| Formula | Symmetry | System | Method | Remark | E$_{form}$ [eV] |
|---|---|---|---|---|---|
| Ga$_{2}$BP$_{3}$ | #9 | neutral native B interstitial (B$_{\mathrm{i}}$), vs. pure elements, 36 atoms/cell | DFT-r2SCAN | doubtful: it includes the strain energy of another functional's geometry | 3.67 |